DFT results

formula; system; theory; remark; thermochemical threshold energy at 0 K [eV]
Sn(NCO)3⁺ + NCO + 2e⁻ channel in electron ionization of gas-phase Sn(NCO)4; -; PBE0-D3(BJ)//ωB97X-D3(BJ); not checked against measurements; 12.06
gas-phase ion-pair formation e⁻ + RuCpCl(CO) → RuCl(CO)⁻ + Cp⁺ + e⁻; -; ωB97M-V//ωB97X-D3(BJ); not checked against measurements; 9.93
gas-phase dissociative electron attachment e⁻ + AlMe2(NSi2H6) → AlMe(NSi2H6)⁻ + CH3; -; CCSD(T)//ωB97X-D3(BJ); not checked against measurements; 2.04
the gas-phase dissociative electron attachment e⁻ + Rh(OH)3 → Rh(OH)2 + OH⁻; -; PBE0-D3(BJ)//ωB97X-D3(BJ); not checked against measurements; 1.06
gas-phase dissociative ionization e⁻ + Sc(OMe)2 → Sc(OMe)⁺ + OCH3 + 2 e⁻; -; CCSD(T)//ωB97X-D3(BJ); not checked against measurements; 11.18
the gas-phase ion-pair formation e⁻ + WOF4 → WF4⁺ + O⁻ + e⁻; -; r2SCAN-D4//ωB97X-D3(BJ); not checked against measurements; 14.73
gas-phase ion-pair formation e⁻ + CoMe(CO)3 → CoMe(CO)2⁻ + CO⁺ + e⁻; -; PBE0-D3(BJ)//ωB97X-D3(BJ); "not checked against measurements; the double hybrid and the other functionals disagree; a ground state's spin is unsure"; 13.75
the gas-phase dissociative ionization e⁻ + ZnEt(vinyl) → ZnEt + C2H3⁺ + 2 e⁻; -; r2SCAN-D4//ωB97X-D3(BJ); not checked against measurements; 11.91
gas-phase dissociative electron attachment e⁻ + APTES → CH3CH2OSi(CH2CH2)(OCH2CH3)2⁻ (rearranged) + CH2NH2; parent molecule: (3-aminopropyl)triethoxysilane; PBE0-D3(BJ)//ωB97X-D3(BJ); not checked against measurements; 2.68
gas-phase dissociative electron attachment e⁻ + AlCl(OSiMe3) → AlCl⁻ + OSiMe3; -; B2GP-PLYP-D3(BJ)//ωB97X-D3(BJ); not checked against measurements; 3.71
gas-phase ion-pair formation e⁻ + GeMe2Et → GeMe2⁻ + C2H5⁺ + e⁻; -; r2SCAN-D4//ωB97X-D3(BJ); not checked against measurements; 9.47
ionizing collision of an electron with a free CrO2Br2 molecule producing CrO2Br + Br⁺ + 2e; -; ωB97M-V//ωB97X-D3(BJ); "not checked against measurements; unsure, as CCSD(T) disagrees; the double hybrid and the other functionals disagree"; 13.80